harmonic transition-state theory on RPBE//rev-vdW-DF2 predicts that the surface reaction H2O_ads → OH_ads + H_ads on Rh(111) with 9.9 × 10¹⁴ cm⁻² of preadsorbed CO (1.01 nm² cell) has a log10 of the forward rate constant in s⁻¹ (200 °C) of -1.6, a log10 of the forward rate constant in s⁻¹ (300 °C) of 1.0, a log10 of the forward rate constant in s⁻¹ (400 °C) of 2.8, a log10 of the backward rate constant in s⁻¹ (300 °C, per site at unit coverages) of 7.3 and a log10 of the reaction probability per collision from the gas (300 °C, if the layer doesn't block it) of -16.0.

harmonic transition-state theory on r²SCAN+rVV10//rev-vdW-DF2 gives the surface reaction CH3CHO_ads → CH2CHO_ads + H_ads on single-crystal Mo(110) (remark: the same calculation in rev-vdW-DF2 missed its lab check on barriers) a log10 of the forward rate constant in s⁻¹ (200 °C) of 10.2, a log10 of the forward rate constant in s⁻¹ (300 °C) of 10.6, a log10 of the forward rate constant in s⁻¹ (400 °C) of 10.9, a log10 of the backward rate constant in s⁻¹ (300 °C, per site at unit coverages) of 5.3 and a log10 of the reaction probability per collision from the gas (300 °C) of 0.0.

harmonic transition-state theory on rev-vdW-DF2 predicts that the dissociation of adsorbed RuCl into adsorbed Ru and Cl on Ru(0001) with 11.8 preadsorbed O atoms per nm² (1.02 nm² cell) (remark: this method missed its lab check on clean surfaces' barriers; the layer rearranges into a higher form than its reference, and a lower one may exist; no saddle, and the path may rise further) has a log10 of the forward rate constant in s⁻¹ (200 °C) of 6.7, a log10 of the forward rate constant in s⁻¹ (300 °C) of 7.8, a log10 of the forward rate constant in s⁻¹ (400 °C) of 8.5 and a log10 of the backward rate constant in s⁻¹ (300 °C, per site at unit coverages) of 13.1.

harmonic transition-state theory on optB88-vdW//rev-vdW-DF2 gives the reaction Ni(CH3CH(CH2)NCHCHNCH(CH3)CH3)(iPr-dad)* → Ni(iPr-dad)* + CH3CH(CH2)NCHCHNCH(CH3)CH3* on Ni-terminated δ-Ni2Si(100) (axes b < a < c) (iPr-dad: 1,4-diisopropyl-1,4-diazabutadiene) (remark: the same calculation in rev-vdW-DF2 missed its lab check on barriers; the barrier may be too low, as DFT didn't follow the whole path) a log10 of the forward rate constant in s⁻¹ (200 °C) of 10.3, a log10 of the forward rate constant in s⁻¹ (300 °C) of 10.9, a log10 of the forward rate constant in s⁻¹ (400 °C) of 11.4 and a log10 of the backward rate constant in s⁻¹ (300 °C, per site at unit coverages) of 5.3.